Simulation summary

With PBEsol on HSE06 geometries, we obtain for Ir_Hf in monoclinic hafnium oxide (charge +2, spin 3/2, about C1 symmetry, nucleus: O with 1 Ir at 1.93 Å and 2 Hf at 2.13 Å, 1.93 Å from the atom with the most spin) (remark: the ground state is unsure) a ¹⁷O Fermi contact term of -3.11 MHz, an axial component of the ¹⁷O hyperfine tensor, (A∥ − A_iso)/2 of -6.04 MHz, an e²qQ/h for ¹⁷O of -4.77 MHz and a spin density integrated over the atom's Voronoi cell of 0.145 electrons.
With r2SCAN with HSE06 band edges, we obtain for As_i in zincblende gallium phosphide (space group No. 216) (best-case growth conditions for incorporation, μ_As = 0 eV with the elemental standard state as zero) (remark: a lower state may be missing; the guest may have taken a host atom's site; not checked against measurements) a defect formation energy of the 0 charge state for EF at the valence band edge of 4.06 eV, a defect formation energy of the -1 charge state for EF at the valence band edge of 5.44 eV and a midgap formation energy of 4.06 eV.
With r2SCAN with HSE06 band edges, we obtain for Mn on Ga's site in Ga3AlP4 (space group P-43m) (an ordered alloy) (remark: this method missed its lab check) a q_max (stable charge states) of 1 e and a lowest stable charge state of -1 e.
Calculations on the band of the skeletal bend at N bonded to two C and Ti (mixed with the skeletal bend at Ti bonded to three N, two O and three Ru; 2 modes per cell) at the reacting site after the step Ti(NMe2)4 → Ti(NMe2)3* + NMe2* on Ru(0001), with a quarter layer of O in hcp hollows (2×2) (1.0 nm² cell) with PBEsol (remark: not checked against measurements; the product may have lower forms) yield an infrared band strength per cell for out-of-plane polarisation of 0.4 km/mol.
Calculations on m-Hf0.5Zr0.5O2 (space group P21/c) with substitutional Al at 3.12% and Gd at 3.12% of cation sites plus charge-compensating vacancies at 1.56% of O sites (σ = 0, single SQS configuration, Hf15Zr15AlGdO63) with r2SCAN+rVV10 (remark: not checked against measurements) yield an average ion-clamped dielectric constant ε∞ of 4.67.
Calculations on B-substituted GaP (F-43m, 3.12% B occupancy on the Ga site, 7.7×10²⁰ cm⁻³) (neutral dopants in a periodic supercell, undoped r2SCAN lattice parameters, without SOC) with LAK on r2SCAN geometries (remark: not checked against measurements) yield an undoped-host L-valley offset EL − Ec of 0.230 eV, a shift of the L-point conduction band valley relative to EC after doping of -0.027 eV, a conduction valley offset ΔEΓ from the band edge (undoped host) of 0.665 eV and a shift of the Γ-point conduction band valley relative to EC after doping of 0.012 eV.
Calculations on an O atom (bonded to 1 In, 2 Ga and 1 Zn at 1.90 to 2.25 Å) in amorphous In-Ga-Zn oxide (In:Ga:Zn = 5:1:3) (defect-free, quenched sample 6) with r2SCAN with semicore states (remark: such values missed their lab check; a learned potential made the glass) yield a ¹⁷O NMR quadrupolar coupling parameter C_Q of 1.61 MHz.
Calculations on C on Si's site near the interface of nitrided SiO2 on the polar faces of 4H-SiC (3.2 Å from interface 1 into the 4H-SiC, Si-face (0001) 4H-SiC in contact with nitrided SiO2) with r2SCAN (remark: one site in one model; the same calculation in HSE06 missed its lab check) yield a thermodynamic charge-state transition energy (+1/0) measured from the valence band top of 4H-SiC of 0.33 eV and a thermodynamic charge-state transition energy (0/-1) measured from the valence band top of 4H-SiC of 2.13 eV.
Calculations on the CpRh(η4-C4H6)/H2 thermal ALD process for Rh on Rh(100) (doses: 10 Pa for 2 s then 100 Pa for 10 s, with 5 s purges) with a mean-field microkinetic model on rev-vdW-DF2 (worse than guessing on published processes) (remark: this model missed its lab check; the precursor already loosens a ligand as it lands; the model has no sink for the precursor's carbon, so any that stays limits growth; self-limited growth, with solid C favoured; not yet steady) yield a net Rh growth per cycle at 100 °C of 0.28 atoms/nm².
With DD-RSH-CAM + a hydrogenic model with r2SCAN's band mass, we obtain for K_i in cubic AlGa7As8 (space group No. 216) (ordered alloy) (remark: a lower state may be missing; spin-orbit coupling matters here, and is left out; this method missed its lab check) a (+1/0) defect level above the top of the valence band of 1.71 eV and a (+1/0) defect level below the bottom of the conduction band of 0.00 eV.
Calculations on a regular Si-O bond near the interface of the (100) face of orthorhombic HfO2 on amorphous SiO2 (0.6 Å into the amorphous SiO2 from interface 1, total charge 0, reaction: Si-O + H2 → Si-H + H-O) with r2SCAN + harmonic transition-state theory (remark: one path at one site in one model; may include a change elsewhere in the stack; only H's modes are counted; no tunnelling; not checked against measurements) yield a kf,H/kf,D at 125 °C of 0.8, a kf,H/kf,D at 400 °C of 1.2, a kH/kD for the reverse reaction at 125 °C of 2.2 and a kH/kD for the reverse reaction at 400 °C of 1.6.
With PBE0-D3(BJ)/SMD//B3LYP-D4, we obtain for rupture of the silicon–oxygen bond of the low-k organosilicate model compound Si(CH3)(OH)2-OSiH3 by H3PO4 in an aqueous medium (1 M etchant, 4 more waters treated explicitly, associative channel) (remark: this method missed its lab check) a Gibbs free energy of activation ΔG‡ at 25 °C for the greatest climb from the reactants or any previously reached minimum of 72.0 kJ mol⁻¹ and a base-10 logarithm of the per-bond Eyring rate in s⁻¹ at 25 °C and an etchant concentration of 1 mol L⁻¹ of 0.2.
With r2SCAN+rVV10, we obtain for a gain peak (mostly the O-H stretch of hydrogen-bonded OH bonded to Sn) in the infrared difference spectrum (after less before, reacting groups only, field normal to the surface, 20 cm-1 line width) of the step O-SnMe3* + H2O → O-SnMe2(OH)* + CH4 (earlier: SnMe4 binds at O-H and loses Me as CH4) on amorphous InGaZnO4 with 6.9 OH per nm² (1.2 nm² cell) (remark: not checked against measurements; one small patch, and a learned potential made the glass; the product may have lower forms) an IR band strength gained per cell, quoted for a single line with the same peak height of 14 km/mol.
Calculations on the reaction [Ce(H2O)8]³⁺ + P2O7⁴⁻ = [Ce(P2O7)(H2O)6]⁻ + 2 H2O in water (ligand, in any protonation state: pyrophosphate) with PBE0-D3(BJ)/SMD//B3LYP-D4 with 12 explicit outer waters (remark: the same calculation in ωB97M-V/SMD missed its lab check; the method's mean absolute error on like measurements is 3.3 log units) yield a decadic logarithm of the complexation constant at 25 °C of 15.6.
Calculations on an O atom (bonded to 1 In, 2 Ga and 1 Zn; 3.93 Å from the defect) at interstitial H (charge -1; as a hydroxyl; nearest metals Ga at 2.3 Å, Ga at 2.4 Å, In at 2.7 Å, In at 2.8 Å and In at 3.0 Å) in a-InGaZnO (In:Ga:Zn = 2:3:1) with r2SCAN (remark: such values missed their lab check; a learned potential made the glass; metals trap two of the electrons, and in HSE06 such forms are almost never as stable as charge +1; includes a lasting rearrangement of the glass) yield a ¹⁷O NMR quadrupolar coupling parameter C_Q of 2.09 MHz and a quadrupole asymmetry parameter η of 0.44.
With r2SCAN+rVV10, we obtain for the W/o-HfO2/W stack in short circuit ((001)-oriented Pca2_1 film, (110)-oriented metal) (8 cation planes thick, bcc W strained to fit the film, abrupt single-domain model, polarization counted from cubic fluorite, with 1/2 H added for each outermost cation at its top interface, at the bottom electrode) (remark: this method missed its lab check; includes any change in the interface's bonding) a change in electron Schottky barrier height on polarization reversal (P away from minus toward the electrode) of -0.48 eV and an effective charge-screening length l_eff of -0.037 angstrom.
Calculations on the pre-reaction complex of the gas-phase protolysis BBr3 + (CH3)2NNH2 → BBr2NHN(CH3)2 + HBr (singlet state) with ωB97M-V//ωB97X-D3(BJ) (remark: not checked against measurements) yield an enthalpy relative to the separated reactants at 298 K of -146.8 kJ mol⁻¹.
Calculations on As on Si's site at the Si core of the basal 90° Shockley partial in SiC (space group P63mc) (4H polytype, Burgers vector 1/3⟨1-100⟩, line along ⟨11-20⟩, glide plane (0001), core structure: glide set, with the double-period reconstruction, one defect per 12.3 Å of line) with r2SCAN yield a distance between As and its closest neighboring atom at the core, charge +1 of 1.91 angstrom, a Löwdin Q(As), core site, charge state +1 of 0.82 e, a distance from the dislocation core center to the most stable site, q = +1 of 2.5 angstrom and a Voronoi excess volume, before segregation, of its most favourable core site at charge +1 of 12.3 %.
With r2SCAN with semicore states, we obtain for an O atom (bonded to 2 In, 1 Ga and 1 Zn at 1.90 to 2.39 Å) in amorphous In-Ga-Zn oxide (In:Ga:Zn = 2:1:2) (defect-free, quenched sample 5) (remark: such values missed their lab check; a learned potential made the glass) a ¹⁷O NMR quadrupolar coupling parameter C_Q of -2.98 MHz.
Calculations on a surface Mo atom (bonded to 10 Mo, and to N of the adsorbate; 0.1 Å above the adsorbate-free surface's top heavy atom) beside intact adsorbed MeNH2 on bare Mo(110) surface (surface coverage 0.89 nm⁻²) with RPBE ΔSCF on r2SCAN+rVV10 geometries (remark: its lab check passed, but had no case like this) yield a Mo 3d5/2 binding energy (referenced to the Fermi level, calibrated to one measured line) of 227.81 eV and a ΔEB(Mo 3d5/2) relative to the substrate line of -0.08 eV.
With r2SCAN with a full core hole, we obtain for an O atom (of a hydroxyl; neighbours In at 2.13 Å (which has 6 O), In at 2.29 Å (6 O), In at 2.31 Å (5 O); H at 0.989 Å; 0.99 Å from the defect) at interstitial H (charge +1; as a hydroxyl; nearest metals In at 2.3 Å, In at 2.6 Å, In at 2.7 Å, In at 2.7 Å and Ga at 3.0 Å) in amorphous indium gallium oxide with an atomic In:Ga ratio of 2:1 (spectral broadening 1 eV, measured ZnO peak used as the energy calibration standard) (remark: not checked against measurements; a learned potential made the glass) an absolute height of the 1st of 3 peaks in the oxygen K-edge absorption spectrum of 0.98 Mb, an O K-edge XAS peak cross-section (peak 2 of 3) of 0.99 Mb and an O K-edge XAS peak height (absolute cross section, 3rd of 3 peaks) of 0.48 Mb.
With HSE06, we obtain for a near-interface interstitial H atom in the Si3N4-on-GaN(1-100) stack (4.6 Å inside a-Si3N4 from interface 2, coordinated by 1 N (q = +1) or 1 Si (q = -1)) (remark: one site in one model; a metastable level; this method missed its lab check; includes rebonding) a vertical CTL from q = -1 to q = 0 with respect to the GaN VBM of 1.02 eV, a structural relaxation energy after vertical charging, q = -1 to q = 0 of 0.57 eV and a configuration-coordinate difference ΔQ between the 0 and -1 charge states of 5.3 amu^½ Å.
With r2SCAN+rVV10, we obtain for zb AlN with 4.17% anion substitution by As (Al48N46As2 cell at its equilibrium lattice parameters) a mean qB(Al) of 2.48 e, a mean qB(N) of -2.49 e and a mean qB(As) of -2.28 e.
Calculations on a Ga atom (bonded to 4 N at 1.89 to 2.33 Å and 1 H at 1.94 Å; bonded to the added H; 4.3 Å into the Al0.25Ga0.75N from the interface at the N face (000-1) of GaN) at interstitial H (charge +1; 2.3 Å into the Al0.25Ga0.75N from the interface at the N face (000-1) of GaN) in a stack of Al0.25Ga0.75N/GaN(0001) with the Al0.25Ga0.75N coherently strained to the substrate with HSE06 (remark: one small model of the interface; the alloy is an ordered stand-in) yield a q_Ga (IAO, ground state) of 0.85 e.
With LAK on r2SCAN geometries, we obtain for a Ga atom (neighbours O at 1.83, 1.84 and 1.87 Å; nearest metal Ga at 2.71 Å; 1.72 Å from the defect) with the most spin in its sphere at an O vacancy (charge +1; the missing O was bonded to 2 Ga and 1 Zn; nearest metals Ga at 1.7 Å, Ga at 1.7 Å, Zn at 2.1 Å, Zn at 3.6 Å and Zn at 3.8 Å) in amorphous gallium zinc oxide with an atomic Ga:Zn ratio of 2:1 (remark: not checked against measurements; a learned potential made the glass; the isotropic part lacks core polarization; this form is never the stable one in HSE06) an isotropic hyperfine parameter for ⁶⁹Ga of 1221 MHz, a smallest-magnitude ⁶⁹Ga A-tensor principal value of 1158 MHz, a ⁶⁹Ga hyperfine principal value (intermediate in magnitude) of 1161 MHz and a principal ⁶⁹Ga HFCC (largest in magnitude) of 1344 MHz.
With r2SCAN+rVV10 on rev-vdW-DF2 geometries, we obtain for an ordered monolayer of the phosphonic acid C18H39O3P (R-PO(OH)2 → RPO3* + H2, R = octadecyl) on bare Ag(111) (4.63 molecules per nm², 1 per cell) (remark: this kind of calculation missed its lab check; such changes were mostly too negative) a ΔWF upon coating of 0.69 eV.
With LAK on r2SCAN geometries, we obtain for an O atom (bonded to 1 Ga and 2 Zn at 1.82 to 1.91 Å) (the higher in coupling of 2 such) in amorphous Ga-Zn oxide (Ga:Zn = 1:1) (defect-free, quenched sample 7) (remark: such values missed their lab check; a learned potential made the glass) a ¹⁷O NMR quadrupolar coupling parameter C_Q of 3.57 MHz.
Calculations on one triplet O2 molecule in Nb2O5 glass (lowest-energy solute site in one amorphous cell, centred 2.87 Å from the nearest atom of the solute-free host, minimum solute–host separation r(O–O) = 2.92 Å) with PBE0-D3(BJ) on r2SCAN+rVV10 geometries (remark: not checked against measurements; a learned potential made the glass; the search can miss sites where the gas takes an electron or reacts) yield a gas insertion energy E_ins (w.r.t. the free gas, negative for binding) of -0.17 eV.
With optB88-vdW//rev-vdW-DF2, we obtain for the reaction Ti(CH3)2Cp2* → Ti(cyclo[CCHCHCHCH])(CH3)2(Cp)* + H* on Si-terminated C54-TiSi2(111) precovered with 8.8 Cl per nm² (surface cell area 1.82 nm²) (remark: the same calculation in rev-vdW-DF2 missed its lab check on clean surfaces' barriers; the surface itself rearranges; the layer rearranges into a lower form than its reference; the barrier may be far too high, as the path may not begin at the reactant's lowest pose; counts from the reactant's rearranged layer; the top may be too high, as its layer is in a higher form than the reactant's; may include a further rebuilding of the surface) an activation barrier relative to the adsorbed reactant of 2.88 eV.
With r2SCAN, we obtain for tetragonal TiO2 (titanium dioxide) (space group No. 141) (anatase, [100] tension, other stress components zero) (remark: past the first instability in r2SCAN) a smallest Christoffel matrix eigenvalue ρv² over all directions at 5% tensile strain of 30.9 GPa, a smallest Christoffel matrix eigenvalue ρv² over all directions at 10% tensile strain of 16.2 GPa and a smallest Christoffel matrix eigenvalue ρv² over all directions at 17.5% tensile strain of -59.8 GPa.
With PBE0-D3(BJ)//ωB97X-D3(BJ), we obtain for the gas-phase ligand-exchange reaction TaHCl4 + BH3 → TaH2Cl3 + BH2Cl (remark: not checked against measurements) an enthalpy of reaction at 298 K of 43.7 kJ mol⁻¹.
Calculations on I trapped at a vacancy in Ni (space group Fm-3m) (ferromagnetic, vacancies in equilibrium, under 1 bar each of HI and H2, if no compound forms) with PBEsol on rescaled RPBE geometries (remark: not checked against measurements) yield a log10 of the iodine solubility (atoms per host atom) at 100 °C of -32.9, a log10 of the iodine solubility (atoms per host atom) at 400 °C of -20.5 and a log10 of the iodine solubility (atoms per host atom) at 800 °C of -14.7.